Calculated properties

Within r2SCAN, the (10-12) surface plane of La5Ge3 (space group P63/mcm) is found to have a work function of 2.92 eV. Within r²SCAN+rVV10, the (112) surface plane of Au2MoNb2 (space group I4/mmm) is found to have a work function of 4.31 eV.